DFT results

Formula	Case	Theory	Remark	Thickness-mode electromechanical coupling coefficient kt² [%]
wurtzite AlN with 25% Sb on the cation sublattice	stress-free, one quasi-random Al36Sb12N48 cell	r2SCAN+rVV10	this method missed its lab check	0.1
wurtzite AlN with Mg on 8.33% of the cation sites and Si on 8.33% of the cation sites	(0001) film at -1% biaxial strain, one quasi-random Al40Mg4Si4N48 cell	r2SCAN+rVV10	this method missed its lab check	5.1
wurtzite AlN co-doped with Zn (8.33% of cation sites) and Zr (8.33% of cation sites)	(0001) film at +3% biaxial strain, one quasi-random Al40Zn4Zr4N48 cell	r2SCAN+rVV10	this method missed its lab check	19.1
wurtzite AlN co-doped with Mg (8.33% of cation sites) and Zr (8.33% of cation sites)	(0001) film at -2% biaxial strain, one quasi-random Al40Mg4Zr4N48 cell	LDA	the same calculation in r2SCAN+rVV10 missed its lab check	7.3
wurtzite Al0.75Sc0.25N co-doped with Ca (8.33% of cation sites) and Zr (8.33% of cation sites)	stress-free, one quasi-random Al28Sc12Zr4Ca4N48 cell	LDA	the same calculation in r2SCAN+rVV10 missed its lab check	28.9
wurtzite Al0.67Sc0.33N with Zn on 12.5% of the cation sites and compensating vacancies on 4.17% of the N sites	stress-free, one quasi-random Al26Sc16Zn6N46 cell	LDA	the same calculation in r2SCAN+rVV10 missed its lab check	24.4
wurtzite GaN with Sc on 8.33% of the cation sites	(0001) film at +2% biaxial strain, one quasi-random Ga44Sc4N48 cell	GGA-PBEsol	not checked against measurements	5.0
wurtzite ZnO co-doped with Li (25% of cation sites) and B (25% of cation sites)	stress-free, one quasi-random Zn24Li12B12O48 cell	r2SCAN+rVV10	not checked against measurements	8.3
wurtzite ZnO with 25% Be on the cation sublattice	(0001) film at -1% biaxial strain, one quasi-random Zn36Be12O48 cell	r2SCAN+rVV10	not checked against measurements	3.5
Mg-substituted wurtzite ZnO (25% of all cation sites) with substitution limited to every second c-plane cation layer	stress-free, Zn36Mg12O48 cell	GGA-PBEsol	not checked against measurements	10.0
wurtzite AlN with Sc on 16.7% of the cation sites	(0001) film at +2% biaxial strain, one quasi-random Al40Sc8N48 cell	r2SCAN+rVV10	this method missed its lab check	21.2
wurtzite AlN with 16.7% In on the cation sublattice	(0001) film at -2% biaxial strain, one quasi-random Al40In8N48 cell	GGA-PBEsol	the same calculation in r2SCAN+rVV10 missed its lab check	3.3
wurtzite AlN with 33.3% Ga on the cation sublattice	stress-free, one quasi-random Al32Ga16N48 cell	r2SCAN+rVV10	this method missed its lab check	4.1
wurtzite Al0.75Sc0.25N with Si on 6.25% of the cation sites and compensating vacancies on 2.08% of the cation sites	(0001) film at +1% biaxial strain, one quasi-random Al32Sc12Si3N48 cell	r2SCAN+rVV10	this method missed its lab check	20.4
wurtzite AlN with 8.33% La on the cation sublattice	stress-free, one quasi-random Al44La4N48 cell	r²SCAN	the same calculation in r2SCAN+rVV10 missed its lab check	5.9
B-substituted wurtzite AlN (16.7% of all cation sites) with substitution limited to every second c-plane cation layer	stress-free, Al40B8N48 cell	LDA	the same calculation in r2SCAN+rVV10 missed its lab check	7.6
wurtzite AlN with 41.7% Sc on the cation sublattice	(0001) film at -2% biaxial strain, one quasi-random Al28Sc20N48 cell	LDA	the same calculation in r2SCAN+rVV10 missed its lab check	20.5
wurtzite GaN with 4.17% B on the cation sublattice	stress-free, one quasi-random Ga46B2N48 cell	r²SCAN	not checked against measurements	1.2
wurtzite Al0.67Sc0.33N in which Be replaces 8.33% of the cations and O replaces 8.33% of the anions	stress-free, one quasi-random Al28Sc16Be4N44O4 cell	LDA	the same calculation in r2SCAN+rVV10 missed its lab check; functionals disagree widely	43.4
wurtzite AlN co-doped with Ca (16.7% of cation sites) and Zr (16.7% of cation sites)	stress-free, one quasi-random Al32Ca8Zr8N48 cell	LDA	the same calculation in r2SCAN+rVV10 missed its lab check	14.6
wurtzite AlN with 4.17% La on the cation sublattice	stress-free, one quasi-random Al46La2N48 cell	LDA	the same calculation in r2SCAN+rVV10 missed its lab check	8.1
wurtzite GaN with Sb on 25% of the cation sites	stress-free, one quasi-random Ga36Sb12N48 cell	LDA	not checked against measurements; the gap is narrow, which makes responses unsure; functionals disagree widely	0.3
Y-doped wurtzite AlN with Y on 16.7% of cation sites, filling adjacent (0001) planes one after another	stress-free, Al40Y8N48 cell	GGA-PBEsol	the same calculation in r2SCAN+rVV10 missed its lab check	6.8
wurtzite GaN with 50% Sc on the cation sublattice	(0001) film at -3% biaxial strain, one quasi-random Ga24Sc24N48 cell	LDA	not checked against measurements	8.2